| crystal | system | theory | remark | segregation energy from the sixth atomic layer to the top atomic layer (negative if favourable) [eV] | segregation energy from the sixth atomic layer to the second atomic layer (negative if favourable) [eV] | segregation energy from the sixth atomic layer to the third atomic layer (negative if favourable) [eV] | segregation energy from the sixth atomic layer to the fourth atomic layer (negative if favourable) [eV] |
|---|---|---|---|---|---|---|---|
| Cl-passivated Ge(110) | neutral Al atom on Ge's site, 1.36 nm² cell | rev-vdW-DF2//r2SCAN+rVV10 | r2SCAN+rVV10 missed its lab check; includes the strain of a crowded layer | -0.92 | -0.16 | -0.18 | -0.19 |
| clean (110) surface of GaSb | neutral N atom on Sb's site, 1.58 nm² cell | HSE06-D3(BJ)//r2SCAN+rVV10 | r2SCAN+rVV10 missed its lab check | -0.92 | -0.66 | -0.01 | -0.10 |